DFT results

[rVV10] VS2 (R-3m), biaxially strained by +1.6% in the (0001) plane, cell otherwise fixed: net spin moment = 0.2 μB/atom
[DFT (r2SCAN)] Co4Ga3Ge (P4/mmm), ε_[110] = +0.5%, uniaxial: net spin moment = 0.3 μB/atom
[mBEEF] GdSnN (P4/nmm), under 2 GPa pressure: net spin moment = 2.2 μB/atom
[vdW-DF2] Ta2CrMn3 (R-3m): net spin moment = 0.5 μB/atom
[TASK] Na3MnH6 (R-3), under biaxial strain of -2.4% in the (11-20) plane: net spin moment = 0.4 μB/atom
[DFT (PBEsol)] NiGaO3 (P63/mmc), +1% biaxial strain in the (11-20) plane, other dimensions held: net spin moment = 0.2 μB/atom
[HSEsol] Ta5Fe (P4/mmm), -2.4% biaxial strain in the (100) plane: net spin moment = 0.1 μB/atom
[r2SCAN+rVV10] MnZn3Te4 (P-42m), biaxially strained by +1.6% in the (110) plane, cell otherwise fixed: net spin moment = 0.0 μB/atom
[DFT (PBEsol)] Ru2Ni2GeSi (P4mm): net spin moment = 0.2 μB/atom
[DFT (PBEsol)] CuGeF6 (P-1), under biaxial strain of -1.5% in the (001) plane: net spin moment = 0.1 μB/atom
[PBEsol+SOC] NiPt5Fe2 (I4/mmm): net spin moment = 1.1 μB/atom
[HSE12] Cu2Sb-type MnAlGe, under biaxial strain of +1% in the (110) plane: net spin moment = 1.3 μB/atom; vs observed: unstrained MnAlGe (Cu2Sb type, P4/nmm): saturation moment per atom = 0.567 μB
[DFT (r2SCAN)] LaCo2Al (R-3m), on the lattice of LaPd2Al: net spin moment = 0.8 μB/atom
[r2SCAN+rVV10] magnetite (Fe3O4) (Fd-3m), -1.5% uniaxial strain along [001]: net spin moment = 2.0 μB/atom; vs observed: unstrained Fe3O4 (magnetite, Fd-3m): saturation moment per atom = 0.586 μB (0 K)
[DFT (r2SCAN)] La2FeNiO6 (R-3): net spin moment = 0.6 μB/atom
[DFT (r2SCAN)] FeP (I41md): net spin moment = 0.7 μB/atom